Computed values

| Formula | Case | Functional | Remark | Result |
|---|---|---|---|---|
| bare W(110) | reaction [C6H4N3]H* + Hf(NMe2)4 → [C6H4N3]Hf(NMe2)3* + HNMe2 (Hf(NMe2)4 = tetrakis(dimethylamido)hafnium) at a full inhibitor layer of benzotriazole (bound by benzotriazole → C6H5N3*; 2.0 per nm²), 1.48 nm² cell, gas at 10 Pa | transition-state theory on rev-vdW-DF2//r2SCAN+rVV10 | not checked against measurements; with estimated vibrations | log10 of the net rate per site in s⁻¹ at 150 °C, ignoring competing reactions 1.6; log10 of the net rate per site in s⁻¹ at 250 °C, ignoring competing reactions 0.0; log10 of the net rate per site in s⁻¹ at 350 °C, ignoring competing reactions -1.1 |
| 4H-SiC(0001) surface with one OH group bonded to each topmost Si | reaction Ru(tmm)(CO)3 → Ru(tmm)(CO)2* + CO (Ru(tmm)(CO)3 = tricarbonyl(trimethylenemethane)ruthenium), supercell area 0.98 nm², p_gas = 10 Pa | transition-state theory on ωB97M-V//r2SCAN+rVV10 | r2SCAN+rVV10 missed its lab check on sticking probabilities; a higher saddle may lie on the way; on the hexagonally stacked one of this polytype's two terraces | log10 of the net rate per site in s⁻¹ at 150 °C, ignoring competing reactions -13.7; log10 of the net rate per site in s⁻¹ at 250 °C, ignoring competing reactions -11.1; log10 of the net rate per site in s⁻¹ at 350 °C, ignoring competing reactions -9.2; log10 of the net rate per site in s⁻¹ at 450 °C, ignoring competing reactions -7.9 |
| amorphous TiO2 with 4.1 OH per nm² | reaction O-H* + Ru(tmm)(CO)3 → O-Ru(CO)3(tmm·H)* (Ru(tmm)(CO)3 = tricarbonyl(trimethylenemethane)ruthenium) at a full inhibitor layer of 3-hexyne (bound by hexyne + H* → C6H11*; 2.7 per nm²), less one molecule per cell,, 1.46 nm² cell, gas at 10 Pa | transition-state theory on rev-vdW-DF2//r2SCAN+rVV10 | not checked against measurements; one patch of a glass that a learned potential made; the product can fall back, so it assumes a further step that takes 1 s; with estimated vibrations | log10 of the net rate per site in s⁻¹ at 150 °C, ignoring competing reactions -8.7; log10 of the net rate per site in s⁻¹ at 250 °C, ignoring competing reactions -9.6; log10 of the net rate per site in s⁻¹ at 350 °C, ignoring competing reactions -10.3 |
| bare TiN(100) | reaction MoOF4 → MoOF3* + F*, 1.16 nm² cell, gas at 10 Pa | transition-state theory on rev-vdW-DF2//r2SCAN+rVV10 | this method missed its lab check on sticking probabilities; the product can fall back, so it assumes a further step that takes 1 s | log10 of the net rate per site in s⁻¹ at 150 °C, ignoring competing reactions 1.6; log10 of the net rate per site in s⁻¹ at 250 °C, ignoring competing reactions 3.2; log10 of the net rate per site in s⁻¹ at 350 °C, ignoring competing reactions 2.8; log10 of the net rate per site in s⁻¹ at 450 °C, ignoring competing reactions 2.4 |
| amorphous WO3 with 4.1 OH/nm² (model of the native oxide on W) | reaction O-[C5H13O2Si]* + Hf(NMe2)4 → O-Hf(NMe2)3* + [C5H13O2Si]NMe2 (Hf(NMe2)4 = tetrakis(dimethylamido)hafnium) at a full inhibitor layer of trimethoxy(propyl)silane (bound by Si(nPr)(OMe)3 + H* → SiC5H13O2* + CH4O; 2.0 per nm²), less one molecule per cell,, supercell area 1.46 nm², p_gas = 10 Pa | transition-state theory on HSE06-D3(BJ)//r2SCAN+rVV10 | not checked against measurements; from a constrained structure, not a true saddle; one patch of a glass that a learned potential made; the separated products may be too high; with estimated vibrations | log10 of the net rate per site in s⁻¹ at 150 °C, ignoring competing reactions -14.5; log10 of the net rate per site in s⁻¹ at 250 °C, ignoring competing reactions -12.8; log10 of the net rate per site in s⁻¹ at 350 °C, ignoring competing reactions -11.6 |
| amorphous Al2O3 surface with an OH density of 7.2 nm⁻² | reaction PhPO3H2 → C6H6O3P* + H* (by O-H scission; PhPO3H2 = phenylphosphonic acid), supercell area 1.11 nm², p_gas = 10 Pa | transition-state theory on rev-vdW-DF2//r2SCAN+rVV10 | this method missed its lab check on sticking probabilities; a lower path may exist; includes a surface proton's move; one patch of a glass that a learned potential made; other bonds change too; the product can fall back, so it assumes a further step that takes 1 s; the slab has a lower form; with estimated vibrations | log10 of the net rate per site in s⁻¹ at 150 °C, ignoring competing reactions -0.7; log10 of the net rate per site in s⁻¹ at 250 °C, ignoring competing reactions -0.3; log10 of the net rate per site in s⁻¹ at 350 °C, ignoring competing reactions -0.1; log10 of the net rate per site in s⁻¹ at 450 °C, ignoring competing reactions -0.4 |
| non-crystalline Si3N4 with 4.3 surface NH2 and 4.3 surface NH per square nanometer | reaction [C5H7O2]* + MoOF4 → F* + [C5H7O2]MoOF3 at a full inhibitor layer of acetylacetone (enol) (bound by Hacac + NH2* → C5H7O2* + NH3; 3.4 per nm²), supercell area 1.16 nm², p_gas = 10 Pa | transition-state theory on rev-vdW-DF2//r2SCAN+rVV10 | not checked against measurements; its edge-sharing tetrahedra may be unusually reactive; one patch of a glass that a learned potential made; the slab has a lower form; with estimated vibrations | log10 of the net rate per site in s⁻¹ at 250 °C, ignoring competing reactions -20.2; log10 of the net rate per site in s⁻¹ at 400 °C, ignoring competing reactions -15.4; log10 of the net rate per site in s⁻¹ at 550 °C, ignoring competing reactions -12.4 |
| amorphous SiO2 with 4.1 OH per nm² | reaction [C6H4N3]* + Mo(CO)6 → [C6H4N3]Mo(CO)5* + CO at a full inhibitor layer of benzotriazole (bound by benzotriazole + OH* → C6H4N3* + H2O; 2.1 per nm²), less one molecule per cell,, 1.45 nm² cell, gas at 10 Pa | transition-state theory on optB88-vdW//r2SCAN+rVV10 | not checked against measurements; from a constrained structure, not a true saddle; one patch of a glass that a learned potential made; the reference layer relaxed to a lower form; the slab has a lower form; with estimated vibrations | log10 of the net rate per site in s⁻¹ at 150 °C, ignoring competing reactions -8.5; log10 of the net rate per site in s⁻¹ at 250 °C, ignoring competing reactions -6.8; log10 of the net rate per site in s⁻¹ at 350 °C, ignoring competing reactions -5.6 |